compound & space group & case & theory & remark & result \\
\hline
trigonal ZrSnS2Te2 & P-3m1, #164 & V_S (q = 0) defect, 24-atom cell, from the pure elements & r²SCAN+D3(BJ) & - & formation energy 4.03 eV \\
ordered GaTe0.5S0.5 & - & isolated sheet & PBEsol & - & electron affinity 4.18 eV \\
rhombohedral LaGe3 & R-3m, #166 & V_Ge (q = 0) defect (12-fold site), 48-atom cell, Ge-rich & PET-MAD-S 1.6 (machine-learned potential) & - & formation energy -0.09 eV \\
ZrSnSiGeO8 & I-4m2 & - & HSE06 & - & elastic constant C44 89.54 GPa; energy of mixing from Sn2SiGeO8 and Zr2SiGeO8 in the I-4m2 structure 1.483 meV/atom; Poisson's ratio (Hill average) 0.308; longitudinal speed of sound in a polycrystal 7.857 km/s; transverse speed of sound in a polycrystal 4.138 km/s; elastic Debye temperature 616.0 K \\
CaNi4AsP2 & P4/mmm & neutral P-on-As antisite, 32-atom cell & PBEsol & - & density of states within about 0.4 eV of the Fermi level 0.634 states/eV per atom \\
MnCoO4 & C2/m & sheet, 2 layers & rVV10 & doubtful & calculated band gap 0.00 eV \\
rhombohedral yttrium oxychloride & - & S_Cl defect, 1 in 8 & r²SCAN+D3(BJ)-ATM & - & net spin moment of the cell 1 μB \\
monoclinic Sc2V2O7 (010) & C2/m, #12 & 13.3 Å film & LDA & - & work function 3.40 eV \\